We ran rev-vdW-DF2 on V(NMe2)4 adsorbed on bare Cu(111) (not dissociated, surface concentration 1.14E14 cm-2) and found that its shortest bond from adsorbate N to surface Cu is 2.21 Å.